Task: estimate the GAM result for orthorhombic CuPZr$_2$ [Amm2].
Answer: formation energy per atom -0.62 eV per atom

Q: What does PBEsol give for tetragonal BCNi$_4$ [P4/mmm] (using the Ag$_4$BC cell parameters)?
A: The lowest optical phonon frequency at Γ (imaginary shown as negative) is -280.6 cm⁻¹.

Task: estimate the TM result for BaSrW2O8 [I-4].
Answer: cell volume per atom 15.6 Å^3/atom

Task: estimate the optB88-vdW result for tetragonal NbSi$_2$Ta$_2$ [P4/mbm].
Answer: formation energy per atom -0.48 eV per atom